Computed values

Eu1 Hg1 Pb1(10-10) slab (P63mc), thickness t = 12.9 Å
functional: r2SCAN
remark: doubtful: it includes the strain energy of another functional's geometry
E_surf: 0.78 J m-2

Cd7 Se6 Te1 (R3m), point defect Cd(i)^0, 42-atom simulation cell
functional: HSE06
calculated width of the largest electronic gap close to EF: 0.495 eV
calculated HOMO-LUMO gap: 0.251 eV

C3 Hf6 N5 Zr2 (Cm)
functional: r2SCAN
length of lattice vector a: 5.627 Å
b: 3.249 Å
c lattice constant: 21.23 Å

Ag3Cu4 (P1), neutral Ag vacancy (next to 5 Ag and 7 Cu), 35-atom cell
functional: HSE03
mean density of states in a window of roughly ±0.4 eV centred on EF: 0.243 states/eV per atom

F13 Li3 S2 Tl12 (P1), two dopants in close proximity
functional: PBEsol
remark: doubtful: the cells may differ in a second way, such as a distortion that only some of them made, so their differences needn't come from the stated change
pairwise interaction energy ΔE_int (positive = repulsive): -2.913 eV

TiWCu, (100) film, about 8 Å thick (on the ordered crystal's own axes), with Ag for the outermost Cu
functional: N12
remark: doubtful
WF: 3.63 eV

Mn1 Ni3(0001) slab (R-3m), thickness t = 16.2 Å
functional: r2SCAN
E_surf: 2.11 J m-2

ScPd7As2 (I4/mmm), (100) surface, 8.0 Å film
functional: PBEsol
mean density of states in a window of roughly ±0.2 eV centred on EF: 0.410 states/eV per atom

Mn1 Ni1 Pt1 W1 (Pmmm)
functional: PBEsol
magnetic moment: 0.25 μB/atom

A15 V3Si (Pm-3n), Mo substituting for Si, 1 in 8
functional: r2SCAN
mean density of states in a window of roughly ±0.4 eV centred on EF: 1.053 states/eV per atom

Cu2CrS4, Au substituting for Cu in a sheet, 1 in 8
functional: r2SCAN
substitution energy: 1.15 eV

C2 Cr1 N3 Ti4 (R3m), point defect S(N) (site 1 of 3), 1 out of 12
functional: r2SCAN
length of lattice vector a: 3.045 Å
c lattice constant: 36.98 Å
mean distance between the dopant and its 6 nearest neighbours: 2.296 Å
relative variation of the volume per atom: 2.863 %

Ir2 Mg2 Si1(100) slab (P4/mbm), thickness t = 12.2 Å
functional: r2SCAN
E_surf: 1.92 J m-2

Cu2 Zn10 Zr1 (P-1), point defect Au(Zn) (10-fold site), 1 out of 20
functional: r2SCAN
mean density of states in a window of roughly ±0.4 eV centred on EF: 0.294 states/eV per atom

Re2 S1 Se2 Te1 (P-1)
functional: PET-OMat-S+D3(BJ) (machine-learned potential)
lowest ω_opt(Γ) (< 0 if imaginary): 106.2 cm⁻¹

Pt1 Ru2 Ti3(110) slab (P4/mmm), thickness t = 6.6 Å
functional: HSE06
calculated band gap: 0.00 eV

cadmium diarsenide (CdAs2) (P21/c), (001) face, thickness t = 4.1 Å
functional: HSE06
VBM depth below vacuum: 5.45 eV

rock-salt lead polonide, point defect H(i)^0, 32-atom simulation cell
functional: r2SCAN
maximum atomic displacement in the host lattice: 0.415 Å

Ag1 Ba2 (I4/mmm)
functional: HSEsol+SOC
calculated band gap: 0.00 eV

Mg3 Ni4 Sc1 (P4/mmm), point defect Vac(Sc)^0, 32-atom supercell, elemental reference states
functional: PBEsol
formation enthalpy: 3.40 eV

As1 Hf1 Mo1(10-10) slab (P-62m), thickness t = 18.3 Å
functional: PBEsol
E_surf: 2.26 J m-2

ordered AlP0.5As0.5(100) slab (Pca21), thickness t = 10.2 Å
functional: PET-OMat-S (machine-learned potential)
E_surf: 0.56 J m-2

Ti2FeIr2PdZnGa (I212121)
functional: HSE06
remark: doubtful: it includes the strain energy of another functional's geometry
heat of formation: -0.70 eV atom⁻¹

Sc4BBr3Cl2 (P-1), S substituting for Br (site 1 of 2), 1 in 9
functional: r2SCAN
substitution energy: -0.14 eV